With r2SCAN, we obtain for CrAu3 (Pm-3m, #221) a polycrystalline shear wave velocity of 1.262 km/s and a Debye temperature from elastic wave velocities of 165.4 K.

Calculations on TaRh3Co3Al (Amm2) with PBEsol yield a Debye temperature from elastic wave velocities of 429.7 K.

Calculations on Cr3NiP4 (Cc, #9) with r2SCAN yield a DOS near EF (about ±0.4 eV) of 0.432 states/eV per atom, a spin polarisation near the Fermi level of -19.21 % and a maximum local spin moment of 1.969 μ_B.

Calculations on Ta8V3CrIr4 (Pm-3m) with PET-OMat-S (machine-learned potential) yield a frequency of the lowest Γ-point optical mode (negative values denote imaginary frequencies) of 102.6 cm^-1.

Calculations on 3R delafossite YCuO2 (under biaxial strain of -2.4% in the (10-10) plane) with r2SCAN yield an average volume per atom of 14.9 Å^3/atom.

With r2SCAN, we obtain for NbPt (P4/nmm) (on the lattice of NbCu) an elastic modulus C33 of 551.7 GPa, an elastic modulus C44 of 144.0 GPa and a Poisson's ratio (Voigt–Reuss–Hill average) of 0.387.

With EAM (force field), we obtain for WAu5Pd2 (Fmmm, #69) a B0 of 167 GPa.

With MACE-MPA-0 (machine-learned potential), we obtain for magnesium titanium trioxide (P4mm, #99) (remark: doubtful: the cell is unstable against strain in DFT) an elastic modulus C11 of 151.3 GPa, an elastic modulus C12 of 30.42 GPa, an elastic modulus C13 of 20.27 GPa, an elastic modulus C33 of 49.24 GPa and an elastic modulus C44 of -91.84 GPa.